formula & case & theory & remark & result \\
\hline
wurtzite gallium nitride & P$_\text{N}$-V$_\text{N}$ pair, total magnetic moment 0 μB for q = +1 and 1 μB for q = 0, metastable configuration at q = +1 & DD-r²SCAN & from an extrapolated curve; such barriers missed their lab check, and real ones can be far lower & electron capture barrier E$_b$ (classical, CCD, initial charge state q = +1) 0.00 eV \\
TiO$_2$(110) (rutile, clean surface) & F atom (in F4Mo; bonded to Mo, and to Ti of the surface) of reacted MoF6 (split into F4MoO (with O from the slab, on O and Ti) and 2 × F (on Ti)), surface coverage 0.87 nm⁻² & HSE06 ΔSCF on r²SCAN+rVV10 geometries & its lab check passed, but had no case like this; other products may be lower & F 1s BE (vs. E$_{vac}$ of the adsorbate-free surface, one-point calibration to experiment) 690.46 eV \\